Simulation summary

Calculations on a titanium-on-indium substitution in InP (indium phosphide) with DD-RSH-CAM (remark: less sure for a partly filled d or f shell; this method missed its lab check) yield a trap level Et − Ev (+1/0) of 0.44 eV and a trap depth Ec − Et (+1/0) of 1.01 eV. In the lab, InP (F-43m) shows a defect level below the conduction band of 0.63 eV (for Ti, donor, substitutional, DLTS).

With G0W0@r²SCAN + r²SCAN relaxation energies, we obtain for a hafnium-on-silicon substitution in alpha-silicon nitride in P31c, #159 (Wyckoff 6c, CN = 4 (N), d_avg = 1.74 Å) (remark: spin-orbit coupling matters here, and is left out; less sure for a partly filled d or f shell; the host's gap may be too narrow; not converged with the cell's size; not checked against measurements) a trap level Et − Ev (0/-1) of 5.66 eV.

Calculations on a vacancy of O next to a vacancy of Zr in ZrSiO4 in I41/amd (in its lowest form at each charge) with DD-r²SCAN (remark: not checked against measurements) yield a trap level Et − Ev (0/-2) of 2.28 eV, a pressure coefficient of ε(0/-2) − EV of 12 meV/GPa and a pressure coefficient of the energy separation from the (0/-2) level up to the CBM of 15 meV/GPa.

Calculations on an arsenic interstitial defect in molybdenite (molybdenum disulfide) in P6_3/mmc, #194 with HSE06 hybrid DFT (remark: a lower state may be missing; a charge may not be stable; this method missed its lab check) yield a trap level Et − Ev (+3/+2) of 0.02 eV and a trap depth Ec − Et (+3/+2) of 1.43 eV.

Calculations on a silicon interstitial defect in InAl7N8 in Cm, #8 (chemically ordered alloy) with G0W0@r²SCAN + r²SCAN relaxation energies (remark: a lower state may be missing; not converged with the cell's size; a charge may not be stable; the host's gap may be too narrow; not checked against measurements) yield a trap level Et − Ev (-1/-2) of 4.53 eV.

Calculations on interstitial H inside the layer in free-standing monolayer InSe with r²SCAN+rVV10 + SOC (remark: such values missed their lab check) yield a trap level Et − Ev (+1/-1) of 1.29 eV, a trap depth Ec − Et (+1/-1) of 0.75 eV and a (+1/-1) transition level referenced to vacuum of -4.95 eV.

Calculations on As on Si's site next to a vacancy of C in 4H-SiC in P63mc (on the hexagonal site of Si and the quasi-cubic site of C, net spin 0 μB at charge +3 and 1 μB at charge +2) with r2SCAN meta-GGA (remark: the pair isn't bound at some charges; this method missed its lab check) yield a trap level Et − Ev (+3/+2) of 0.31 eV and a trap depth Ec − Et (+3/+2) of 2.30 eV.

With HSE06 hybrid DFT, we obtain for a nitrogen-on-gallium antisite defect in GaN (gallium nitride) (most favourable atomic arrangement for each defect charge) (remark: not checked against measurements) a trap level Et − Ev (+2/+1) of 1.07 eV, a pressure coefficient of ε(+2/+1) − EV of -48 meV/GPa and a pressure coefficient of the energy separation from the (+2/+1) level up to the CBM of 86 meV/GPa.

With DD-RSH-CAM, we obtain for interstitial Ar in ferroelectric LiTaO3 in R3c (remark: the carriers may be the host's own; a lower state may be missing; the guest may have taken a host atom's site; this method missed its lab check) a trap level Et − Ev (+4/+3) of 1.98 eV, a trap depth Ec − Et (+4/+3) of 4.65 eV, a trap level Et − Ev (+3/+2) of 2.32 eV, a trap depth Ec − Et (+3/+2) of 4.30 eV, a trap level Et − Ev (+2/0) of 2.58 eV and a trap depth Ec − Et (+2/0) of 4.04 eV.

Calculations on In on Mo's site in free-standing monolayer 2H-MoTe2 with HSE06 hybrid DFT (remark: the defect holds the carrier little better than the perfect sheet does; such values missed their lab check) yield a trap level Et − Ev (-1/-2) of 1.43 eV, a trap depth Ec − Et (-1/-2) of 0.14 eV and a (-1/-2) transition level referenced to vacuum of -3.78 eV.

Calculations on a hydrogen interstitial defect in As2Se3 (arsenic triselenide) in C2/m, #12 with r²SCAN+rVV10 with HSE06 band edges (remark: a lower state may be missing; this method missed its lab check) yield a trap level Et − Ev (+1/-1) of 0.65 eV and a trap depth Ec − Et (+1/-1) of 0.41 eV.

With r2SCAN meta-GGA, we obtain for a complex of a carbon-on-oxygen substitution and a fluorine-on-oxygen substitution in HfO2 (hafnium oxide) in Pca2_1, #29 (most favourable atomic arrangement for each defect charge) (remark: its two charges lie on unlike sites or axes; not checked against measurements) a trap level Et − Ev (+1/-1) of 2.08 eV, a pressure coefficient of ε(+1/-1) − EV of 1 meV/GPa and a pressure coefficient of the energy separation from the (+1/-1) level up to the CBM of 10 meV/GPa.